Computed values

HSEsol predicts that cubic K3SeO4F [P-43m] has a computed smallest direct gap of 6.131 eV. HSE06 predicts that rhombohedral CuBr3 [R-3m] has a computed smallest direct gap of 0.468 eV. r²SCAN predicts that BaCu2O2 [I41/amd] has a computed smallest direct gap of 1.653 eV. LAK gives rhombohedral RaPtCl6 [R-3m] ((0001) plane strained biaxially by +0.75%) a computed smallest direct gap of 2.211 eV.